Formula  Space group  Case  Method  Remark  Result
wolframite-type magnesium tungstate  -  Sr incorporated on the W sublattice, 1/8 substitution  DFT-LDA  -  cell spin magnetic moment 4 μB; largest atomic spin magnetic moment 0.792 μB
CaIrO3-type magnesium metagermanate  -  Au incorporated on the Ge sublattice, 1/6 substitution  r2SCAN meta-GGA  -  cell spin magnetic moment 1 μB; largest atomic spin magnetic moment 0.392 μB
monoclinic Br₂FeH₄O₂  C2/m, No. 12  Cr incorporated on the Fe sublattice, 1/5 substitution  PBEsol+SOC  doubtful: the moment doesn't fit the electron count, so bands are partly filled on this k-mesh  cell spin magnetic moment 19.69 μB; largest atomic spin magnetic moment 3.512 μB; largest single-atom μ_orb (magnitude) 0.112 μB
monoclinic Ga₂MnS₂Se₂  C2, No. 5  Pb incorporated on the Ga sublattice (site 1 of 2), 1/10 substitution  r2SCAN meta-GGA  -  cell spin magnetic moment 24 μB; largest atomic spin magnetic moment 4.388 μB
monoclinic CaH₄O₄P₂  C2/c, No. 15  F incorporated on the O sublattice (2-fold site), 1/16 substitution  r2SCAN meta-GGA  -  cell spin magnetic moment 1 μB; largest atomic spin magnetic moment 0.103 μB
trigonal ordered In₀.₇₅Al₀.₂₅N  P3m1, No. 156  Sn incorporated on the Al sublattice (site 2 of 2), x_Sn = 25%  rev-vdW-DF2  doubtful  cell spin magnetic moment 0.115 μB; largest atomic spin magnetic moment 0.033 μB
tetragonal AlAs₄Ga₂In  I4̄2m, No. 121  neutral As vacancy defect, supercell size: 32 atoms  GGA-PBEsol  doubtful  cell spin magnetic moment 0.398 μB; largest atomic spin magnetic moment 0.039 μB
hexagonal germanium diiodide (GeI₂)  P6₃mc, No. 186  Au incorporated on the Ge sublattice, 1/8 substitution  DFT-LDA  doubtful  cell spin magnetic moment 0.007 μB; largest atomic spin magnetic moment 0.002 μB
tetragonal Fe₂MnNSn  P4/mmm, No. 123  Ga incorporated on the Sn sublattice, x_Ga = 12.5%  LDA+SOC  -  cell spin magnetic moment 6.701 μB; largest atomic spin magnetic moment 0.768 μB; largest single-atom μ_orb (magnitude) 0.031 μB
cubic CaH₆IrNa  F4̄3m, No. 216  neutral H vacancy defect, supercell size: 72 atoms  r2SCAN meta-GGA  -  cell spin magnetic moment 1 μB
hexagonal S₈Ta₂VW  P6̄m2, No. 187  Bi incorporated on the Ta sublattice, 1/6 substitution  HISS  doubtful  cell spin magnetic moment 6.979 μB
powellite (calcium molybdate)  -  Na incorporated on the Ca sublattice, 1/8 substitution  r2SCAN meta-GGA  -  cell spin magnetic moment 0.994 μB; largest atomic spin magnetic moment 0.056 μB
orthorhombic In₄NP₃  Amm2, No. 38  neutral In vacancy defect (next to 4 P), supercell size: 32 atoms  r2SCAN meta-GGA  doubtful: the moment doesn't fit the electron count, so bands are partly filled on this k-mesh  cell spin magnetic moment 0.778 μB; largest atomic spin magnetic moment 0.096 μB
orthorhombic AsCaMn₂N  Cmcm, No. 63  neutral As on the N site, supercell size: 30 atoms  r2SCAN meta-GGA  -  cell spin magnetic moment 0.000 μB; largest atomic spin magnetic moment 3.451 μB
orthorhombic GeHf₂O₈Sn  Pmmm, No. 47  neutral Ge vacancy defect, supercell size: 48 atoms  AM05  -  cell spin magnetic moment 3.999 μB; largest atomic spin magnetic moment 0.598 μB
Ba3SrNb2O9  P-3m1  As substituting for O (6-fold site), 1 in 18  DFT-LDA  doubtful  cell spin magnetic moment 0.118 μB; largest atomic spin magnetic moment 0.043 μB
hexagonal CoNa₆Se₄  P6₃mc, No. 186  neutral Na vacancy defect (16-fold site), supercell size: 44 atoms  AM05  -  cell spin magnetic moment 13 μB; largest atomic spin magnetic moment 2.348 μB
tetragonal O₄SbV  I4₁md, No. 109  neutral vanadium vacancy defect, supercell size: 24 atoms  r2SCAN meta-GGA  -  cell spin magnetic moment 3 μB; largest atomic spin magnetic moment 0.900 μB
monoclinic lanthanum tantalate  -  C incorporated on the O sublattice (site 3 of 4), x_C = 3.12%  optB88-vdW  -  cell spin magnetic moment 2 μB; largest atomic spin magnetic moment 1.125 μB
triclinic Al₂Fe₃Si₃  P1̄, No. 2  W incorporated on the Fe sublattice (8-fold site), 1/12 substitution  TASK  doubtful  cell spin magnetic moment 1.926 μB; largest atomic spin magnetic moment 1.714 μB
orthorhombic O₅TaV  Pnma, No. 62  Zn incorporated on the vanadium sublattice, 1/4 substitution  GGA-PBEsol  -  cell spin magnetic moment 3 μB; largest atomic spin magnetic moment 0.815 μB
CuWO3F2  P21/m  Fe substituting for Cu, 1 in 4  GGA-PBEsol  -  cell spin magnetic moment 7 μB; largest atomic spin magnetic moment 3.838 μB
rorisite (CaClF)  P4/nmm, No. 129  neutral Cl vacancy defect, supercell size: 48 atoms  GGA-PBEsol  -  cell spin magnetic moment 1 μB; largest atomic spin magnetic moment 0.024 μB
Cd4ZnSeTe4  I-4m2  neutral Te-on-Cd antisite (next to 2 Se and 2 Te), 30-atom cell  r2SCAN meta-GGA  -  cell spin magnetic moment 2 μB; largest atomic spin magnetic moment 0.678 μB
MgTa3Fe8  P3m1  neutral Ta vacancy (next to 12 Fe, 3 Mg and 1 Ta), 36-atom cell  GGA-PBEsol  doubtful: the cells may be in different spin or electronic states, so their differences needn't come from the stated change  cell spin magnetic moment 16.21 μB
triclinic Al₂Ga₅N₅P₂  P1, No. 1  neutral Al vacancy defect (4-fold site), supercell size: 28 atoms  HSE06 hybrid DFT  doubtful  cell spin magnetic moment 0.000 μB; largest atomic spin magnetic moment 0.000 μB
trigonal F₆HgRbSc  P312, No. 149  O incorporated on the F sublattice, x_O = 16.7%  GGA-PBEsol  -  cell spin magnetic moment 1 μB; largest atomic spin magnetic moment 0.795 μB
ilmenite-type zinc metagermanate  R3̄, No. 148  Ag incorporated on the Ge sublattice, 1/8 substitution  revPBE0  -  cell spin magnetic moment 1 μB; largest atomic spin magnetic moment 0.455 μB
monoclinic BaK₂S₄Th  P2/m, No. 10  Br incorporated on the S sublattice (next to 2 Ba, 3 K and 1 Th), 1/16 substitution  HSE06 hybrid DFT  doubtful  cell spin magnetic moment 0.000 μB; largest atomic spin magnetic moment 0.000 μB
Ca3Co2O6  R-3c  Mg substituting for Co (site 1 of 2), 1 in 8  r2SCAN meta-GGA  -  cell spin magnetic moment 13 μB; largest atomic spin magnetic moment 2.942 μB
rhombohedral calcium iodide (CaI₂)  R3̄m, No. 166  neutral Ca vacancy defect, supercell size: 36 atoms  PBEsol+D3  doubtful: the moment doesn't fit the electron count, so bands are partly filled on this k-mesh  cell spin magnetic moment 1.77 μB; largest atomic spin magnetic moment 0.260 μB
3R β-CCuNS  -  Sn incorporated on the Cu sublattice, 1/8 substitution  GGA-PBEsol  -  cell spin magnetic moment 1 μB